{"formula": "Ti2SrBaO6", "sg": "Pm", "case": "at 6 GPa", "xc": "PBE", "distance from barium to the furthest atom in its first coordination sphere [angstrom]": 2.906, "dilatation ΔV/V [%]": -4.613}